Compound, Case, Method, Remark, "Energy of molecular adsorption, with negative values meaning bound [eV]"
AlN(0001) with θ(NH₂) = 0.75 and θ(NH₃) = 0.25 per top-layer Al atom, "dicarbonyl(cyclopentadienyl)(ethyl)ruthenium adsorbed, supercell area of 1.00 nm²", ωB97M-V//r2SCAN+rVV10, not checked against measurements; the polar slab has an unscreened field, -0.71
"Mo (110), bare", "trimethoxy(phenyl)silane adsorbed, supercell area of 1.12 nm²", r2SCAN+rVV10, crowded by its periodic images, -4.49
"Ru (0001), bare", "bis(2,4-dimethylpentadienyl)ruthenium adsorbed on a full inhibitor layer of acetic acid (bound by AcOH → C2H3O2* + ½ H2; 7.6 per nm²), less one molecule per cell,, supercell area of 1.57 nm²", rev-vdW-DF2//r2SCAN+rVV10, not checked against measurements, -0.49
a-Si₃N₄ with 4.3 NH₂/nm² and 4.3 NH/nm², "tricarbonyl(trimethylenemethane)ruthenium adsorbed on a full inhibitor layer of benzoic acid (bound by PhCOOH + NH2* → C7H5O2* + NH3; 4.3 per nm²), supercell area of 1.16 nm²", HSE06-D3(BJ)//r2SCAN+rVV10, not checked against measurements; one patch of a glass that a learned potential made; the slab has a lower form, -0.54